Calculated properties

VW$_2$Mo$_5$ (I4/mmm, tetragonal) was studied in r2SCAN, where its V-site V$_{zz}$ equals 0.12 ×10²¹ V/m², its quadrupole asymmetry parameter for vanadium equals 0.00, its magnitude of the V quadrupole coupling constant equals 0.148 MHz, its highest V NQR frequency equals 0.032 MHz, its W-site V$_{zz}$ equals 1.30 ×10²¹ V/m² and its quadrupole asymmetry parameter for tungsten equals 0.24.
Within r2SCAN, Ti$_3$VAl$_2$N$_2$ (P3m1, trigonal) is found to have a heat of formation of -1.18 eV/atom.
Within r2SCAN, La$_2$ScIn (P4/mmm, tetragonal) is found to have a density of states at the Fermi energy of 0.93 per eV per atom.
Ni$_9$Ga$_2$Ge (P4/mmm, tetragonal) was studied in r2SCAN, where its saturation magnetisation μ_0M_s equals 0.20 T and its spin polarization P at the Fermi energy equals -68 %.
Within r²SCAN with spin–orbit coupling, HgBeO2 (I-42d) is found to have a spin splitting of the valence band of 15 meV, a spin splitting Δ$_{CB}$ of 0.00 meV and a conduction-band spin-splitting coefficient α of 0.06 eV Å.
Within r2SCAN, Na$_2$CuRhCl$_6$ (R3, rhombohedral) is found to have a nearest-neighbour Rh–Cl distance of 2.38 Å, a nearest-neighbour Cu–Cl distance of 2.45 Å and a nearest-neighbour Na–Cl distance of 2.74 Å.
Within r2SCAN, WPt$_9$In$_2$ (P4/mmm, tetragonal) is found to have a density of states at the Fermi energy of 0.40 per eV per atom.
LaAgZn2 (Pnma) was studied in r2SCAN, where its lanthanum 5d density of states at the Fermi energy per eV per lanthanum atom equals 1.48, its lanthanum 4f density of states at the Fermi energy per eV per lanthanum atom equals 0.13, its silver 4d density of states at the Fermi energy per eV per silver atom equals 0.054 and its zinc 3d density of states at the Fermi energy per eV per zinc atom equals 0.011.
Fe2RuGe (F-43m) was studied in r2SCAN, where its shortest Fe–Fe bond length equals 2.54 Å, its nearest-neighbour Fe–Ge distance equals 2.54 Å and its nearest-neighbour Fe–Ru distance equals 2.54 Å.
Within r²SCAN+U, CuNiAuO$_4$ (Imma, orthorhombic) is found to have a free-carrier plasma frequency of 1.40 eV, an RMS Fermi velocity of 1.49 ×10⁵ m/s, an electrical resistivity times electron MFP of 40.2 ×10⁻¹⁶ Ω m², a plasma frequency along the direction where it is lowest of 0.75 eV, a maximum Drude plasma frequency of 1.80 eV and a ρ × λ (best axis) of 24.9 ×10⁻¹⁶ Ω m².
Ba$_2$PbB$_6$O$_{12}$ (R-3c, rhombohedral) was studied in r2SCAN, where its compression modulus equals 51 GPa.
Ba$_4$As$_2$Se (Fd-3m, cubic) was studied in r²SCAN+rVV10, where its Se 4p orbital occupancy per atom equals 5.5 and its band center ε_4p − E$_{VBM}$ of occupied Se states equals -1.57 eV.
NaPb$_2$CeTe$_4$ (P2/m, monoclinic) was studied in r²SCAN+rVV10, where its mean atomic volume equals 33.8 A^3/atom.
YPt$_2$AlSi (P4/nmm, tetragonal) was studied in r2SCAN, where its yttrium 4d density of states at the Fermi energy per eV per yttrium atom equals 0.74, its platinum 5d density of states at the Fermi energy per eV per platinum atom equals 0.37, its aluminum 3p density of states at the Fermi energy per eV per aluminum atom equals 0.42 and its silicon 3p density of states at the Fermi energy per eV per silicon atom equals 0.40.
Within r²SCAN+U, K$_2$RhNp$_3$O$_{12}$ (P1, triclinic) is found to have a magnetic moment of 0.11 μ_B/atom.
Within r2SCAN, La$_6$InBi (P4/mmm, tetragonal) is found to have a magnitude of the Bi quadrupole coupling constant of 24.6 MHz and a highest Bi NQR frequency of 4.10 MHz.
BiMgO(AsO$_4$) (P-1, triclinic) was studied in r²SCAN with spin–orbit coupling, where its spin splitting of the valence band equals 0.00 meV, its VB spin-splitting coefficient α equals 0.00 eV Å, its spin splitting Δ$_{CB}$ equals 0.00 meV and its conduction-band spin-splitting coefficient α equals 0.00 eV Å.
ZrCrGe (Pnma) was studied in r2SCAN, where its free-carrier plasma frequency equals 2.71 eV, its RMS Fermi velocity equals 2.80 ×10⁵ m/s, its electrical resistivity times electron MFP equals 20.1 ×10⁻¹⁶ Ω m², its plasma frequency along the direction where it is lowest equals 1.48 eV, its maximum Drude plasma frequency equals 4.21 eV and its ρ × λ (best axis) equals 8.70 ×10⁻¹⁶ Ω m².
NiFe(BO$_3$)$_2$ (R-3, rhombohedral) was studied in r²SCAN+U, where its CIELAB lightness L* equals 38, its a* value equals 5, its b* equals -13 and its CIELAB chroma equals 14.
K$_2$BaBr$_6$ (P-1, triclinic) was studied in r²SCAN+rVV10 shifted to the HSE06 gap, where its long-wavelength refractive index equals 2.02, its high-frequency relative permittivity equals 4.06, its refractive index at a wavelength of 589 nm equals 2.22, its static electronic birefringence equals 0.798, its birefringence Δn at 589 nm equals 1.205 and its threshold energy for direct absorption of 1 per micrometer equals 3.07 eV.
LiY$_3$S$_4$ (Pm-3m, cubic) was studied in r2SCAN, where its mean net atomic charge of Li from Bader analysis equals 0.91 e, its mean net atomic charge of Y from Bader analysis equals 1.83 e and its mean net atomic charge of S from Bader analysis equals -1.60 e.
Within r²SCAN+U, SrCoRhO$_6$ (P1, triclinic) is found to have a magnitude of the Co quadrupole coupling constant of 136 MHz, a highest Co NQR frequency of 29.1 MHz, a Rh-site V$_{zz}$ of 4.86 ×10²¹ V/m² and a quadrupole asymmetry parameter for rhodium of 0.32.
Cu13MnSn3S16 (P-43n) was studied in r2SCAN, where its theoretical VBM–CBM gap equals 0.00 eV.
Within HSE06, TaAsO$_4$ (Pc, monoclinic) is found to have a theoretical VBM–CBM gap of 3.91 eV.